Simulation summary

Formula & Symmetry & Functional & Film extinction coefficient at 365 nm & Thin-film refractive index (n) at λ = 365 nm \\
\hline
Th2HgN2 & I4/mmm & r2SCAN, with independent particles & 1.22 & 2.86 \\
γ-AlTi & - & r2SCAN, with independent particles & 2.41 & 2.29 \\
Pb3Gd & Pm-3m & r2SCAN+rVV10, with independent particles & 3.27 & 1.59 \\
Sc2Ho3S7 & Cm & r2SCAN, with independent particles & 0.56 & 3.40 \\
Sm4SnS2 & Cmcm & r2SCAN, with independent particles & 1.90 & 2.07 \\
Sc2YO4 & Cmcm & r2SCAN, with independent particles & 0.10 & 1.71 \\
Re2Y5O12 & C2/m & r2SCAN with the gap of HSE06, with independent particles & 0.18 & 1.64 \\
La5IrSe4 & I4/mmm & r2SCAN, with independent particles & 1.15 & 2.53 \\
MgNi4As2 & P42/mnm & r2SCAN, with independent particles & 2.49 & 2.07 \\
stannite ZnCu2SiTe4 & I-42m & r2SCAN with the gap of HSE06, with independent particles & 1.12 & 4.02 \\
Fe4CaB4 & P42/n & r2SCAN, with independent particles & 2.53 & 2.57 \\
monoclinic FeGe & - & r2SCAN, with independent particles & 2.14 & 2.59 \\
NiCuS2 & Cmc21 & r2SCAN+rVV10, with independent particles & 1.41 & 1.81 \\
In9Au4Ca11 & Cmmm & r2SCAN, with independent particles & 2.40 & 1.72 \\
In3Ag3Mg & R3m & r2SCAN, with independent particles & 3.29 & 0.99 \\
Sm8Sb3O8 & C2/m & r2SCAN, with independent particles & 1.06 & 2.93 \\
Ga3Mg5K & Cmcm & r2SCAN, with independent particles & 3.06 & 1.30 \\
Ga2Mg4Nd & Cmmm & r2SCAN, with independent particles & 3.30 & 1.33 \\
orthorhombic perovskite PuBaO3 & - & r2SCAN with the gap of HSE06, with independent particles & 0.45 & 2.44 \\
Ho3As2S & Immm & r2SCAN, with independent particles & 1.42 & 2.91 \\
In6HgCs & P4/mmm & r2SCAN, with independent particles & 3.19 & 1.59 \\
Fe5Ge & P-3m1 & r2SCAN, with independent particles & 2.80 & 2.64 \\
GaIrBa2 & R3m & r2SCAN, with independent particles & 2.00 & 1.54 \\
Sr2Na4SiAs4 & Cc & r2SCAN with the gap of HSE06, with independent particles & 1.38 & 3.26 \\
Hf4CoPt & I422 & r2SCAN, with independent particles & 2.54 & 2.13 \\
HfTiSb & Pnma & r2SCAN, with independent particles & 2.34 & 2.61 \\
Sc4Te4Se & C2/m & r2SCAN+rVV10, with independent particles & 1.43 & 2.82 \\
Nb2Se3 & P21/m & r2SCAN, with independent particles & 1.75 & 3.04 \\
AlInO2 & Pna21 & r2SCAN+rVV10 with the gap of HSE06, with independent particles & 1.21 & 3.52 \\
Nb3FeSe6 & P6322 & r2SCAN, with independent particles & 1.66 & 2.87 \\
PrZn5 & P6/mmm & r2SCAN, with independent particles & 3.68 & 2.37 \\
Ca2BaGe4 & Immm & r2SCAN, with independent particles & 2.25 & 2.82 \\